crystal, system, functional, remark, stable charge with the Fermi level at the VBM of amorphous In2O3 [e], stable charge with the Fermi level at the CBM of amorphous In2O3 [e]
an In vacancy with added 2 H near the interface of amorphous HfO2 on amorphous In2O3, 3.0 Å into the amorphous In2O3 from interface 1, TASK, one site in one model; shallow levels aren't counted; includes a wider rearrangement of the stack, 3, -1